DFT results

L12 ZnPt3 (#221) (on the lattice of MnPt3) was studied in vdW-DF-C09, where its electronic density of states near the Fermi level (within about 0.2 eV) equals 0.846 states/eV per atom and its avg. Fermi velocity vF equals 4.531 10⁵ m/s.
Within PBE+D3(BJ), Bi3SbTe6 (#160) (-2% biaxial strain in the (0001) plane) is found to have a cell parameter a of 4.266 Å, a length of lattice vector c of 61.70 Å, a mass per unit volume of 7.757 g cm⁻³, a mean distance to the closest neighbouring atom of 3.065 Å, a shortest Bi nearest-neighbour distance of 3.047 Å and a distance from bismuth to the furthest atom in its first coordination sphere of 3.223 Å.
Within DFT-PBE, Hf2InC (#194) (on the lattice of Nb2InC) is found to have an electronic density of states near the Fermi level (within about 0.2 eV) of 0.260 states/eV per atom.
Within PW91, WNb3 (P4/mmm) (+1.6% biaxial strain in the (100) plane) is found to have an electronic density of states near the Fermi level (within about 0.2 eV) of 1.114 states/eV per atom, a strain energy Es of 3.672 meV/atom and a mean biaxial stress (tension positive) of 2.391 GPa.
Cs2PdI6 (#225) (on the lattice of Rb2PdI6) was studied in B3LYP, where its computed bandgap energy equals 0.8 eV.
ordered Ga0.5Al0.5Se0.5S0.5 (#156) was studied in PBE+D3(BJ), where its stiffness matrix element C13 equals 10.08 GPa, its stiffness matrix element C33 equals 38.84 GPa, its stiffness matrix element C44 equals 9.47 GPa and its νH equals 0.247.
Ga5ScN6 (R3) was studied in DFT-PBEsol, where its computed bandgap energy equals 2.2 eV.
MnRh2NiAl4 (#65) was studied in SevenNet-l3i5 (machine-learned potential), where its Voigt–Reuss–Hill shear modulus equals 51.63 GPa and its VRH Young's modulus equals 139.5 GPa.
Within PET-OMat-S (machine-learned potential), Ti2Mo2CN (#119) is found to have a mean atomic volume of 13 A^3/atom.
Within GFN1-xTB (tight binding), TiPt2Se6 (#164) (-2.4% biaxial strain in the (0001) plane) is found to have a mean atomic volume of 18 A^3/atom.
Within DFT (LDA), antiperovskite ZnCo3C is found to have a mean atomic volume of 10 A^3/atom.
TaWCo6 (P4/mmm) (+1.6% biaxial strain in the (001) plane, other dimensions held) was studied in DFT (r2SCAN), where its mean distance to the closest neighbouring atom equals 2.533 Å, its shortest W nearest-neighbour distance equals 2.520 Å and its distance from tungsten to the furthest atom in its first coordination sphere equals 2.573 Å.
In2AuGaP4 (#25) (+2.4% biaxial strain in the (100) plane, other dimensions held) was studied in DFT-PBEsol, where its mean distance to the closest neighbouring atom equals 2.442 Å, its shortest Ga nearest-neighbour distance equals 2.403 Å and its distance from gallium to the furthest atom in its first coordination sphere equals 2.420 Å.
Within PBE+U, FeTlOF3 (#4) is found to have a cell parameter a of 5.631 Å, a b-axis length of 5.164 Å, a length of lattice vector c of 6.291 Å and a lattice parameter β (conventional cell) of 103.9 deg.
Within PBE+U, FeZnSi2O6 (#15) is found to have a ΔEf of -2.6 eV per atom.
Within DFT (LDA), K3Cl2I (#187) (remark: without LO-TO splitting) is found to have a highest Γ-point phonon frequency of 195 1/cm.
Within DFT-PBEsol, Ca2In3As3 (#99) (+1% uniaxial strain along [110], other dimensions held) is found to have a mean distance to the closest neighbouring atom of 2.971 Å, a shortest Ca nearest-neighbour distance of 3.012 Å and a distance from calcium to the furthest atom in its first coordination sphere of 3.597 Å.
TiTaVSi6 (P2) (+3% uniaxial strain along [010], other dimensions held) was studied in DFT (r2SCAN), where its mean distance to the closest neighbouring atom equals 2.569 Å, its shortest Ta nearest-neighbour distance equals 2.638 Å and its distance from tantalum to the furthest atom in its first coordination sphere equals 2.724 Å.
YScP2 (#123) was studied in DFT-PBEsol, where its mean atomic volume equals 20 A^3/atom.
Within DFT-PBE, InGaAsSb (Pmm2) (+2.4% uniaxial strain along [100]) is found to have a distance from antimony to the furthest atom in its first coordination sphere of 2.833 Å and a mean lateral strain ε_lat of -0.576 %.
Within PET-OMat-S (machine-learned potential), Cs2RbInF6 (Fm-3m) (-4.5% uniaxial strain along [111]) is found to have a strain energy Es of 3.210 meV/atom and an axial stress under uniaxial loading (tensile positive) of -1.093 GPa.
Within DFT (LDA), GeSi8C (#44) (+1.12% shear strain between [010] and [100]) is found to have a strain energy Es of 0.349 meV/atom and a τ of 0.576 GPa.
Within DFT-PBEsol, Au (Im-3m) is found to have an electronic density of states near the Fermi level (within about 0.2 eV) of 0.281 states/eV per atom, an avg. Fermi velocity vF of 14.07 10⁵ m/s and an E − E_fcc of 19.37 meV/atom.
Within MACE-MPA-0 (machine-learned potential), HfNb4C5 (#166) is found to have a ΔEf of -0.7 eV per atom.